Simulation summary

| crystal | space group | system | functional | energy of substitution [eV] |
|---|---|---|---|---|
| S7 Se1 Sn3 Ta1 | P3m1 | niobium-for-tantalum substitution, substitution level 1/4 | rVV10 | -0.11 |
| Cr2 Ta1 | Fd-3m | scandium-for-tantalum substitution, substitution level 1/8 | PBEsol | 0.42 |